- W₄S₃Se₅ [P3m1]: rVV10 (remark: without LO-TO splitting) highest phonon wavenumber at q = 0 (without LO–TO splitting) 395 cm⁻¹
- Sr₂TiAlO₆ [Fm3̄m]: MACE-MPA-0 (machine-learned potential) average volume per atom 11.8 Å3/atom
- HgAlTeI [P3m1]: PBEsol (remark: doubtful: it relaxed to a cell whose proportions differ from the given one's by over 8%) elastic stiffness constant C13 6.53 GPa, elastic stiffness constant C33 17.26 GPa, elastic stiffness constant C44 5.68 GPa, Poisson's ratio νH in the Hill approximation 0.252, polycrystalline longitudinal sound velocity 2.164 km/s, S-wave velocity of the polycrystalline material 1.246 km/s
- Ca₂MgZnGa₄Al₂ [C222]: TM N(E) within ~0.4 eV of EF 0.242 states/eV per atom